| crystal | space group | theory | ΔHf [eV per atom] |
|---|---|---|---|
| LuMn2Si2C | P4/mmm | r2SCAN | -0.42 |
| Cd5Ni2O8 | Immm | r2SCAN+U | -1.16 |
| Ba3BiBO3 | P6_3/mmc | PBE | -2.25 |
| LaLu2BiO6 | Pmn2_1 | PBE | -2.89 |